Simulation summary

Formula; Symmetry; Functional; K0 [GPa]
Fe2Ni3Pt; P4/mmm; r²SCAN; 206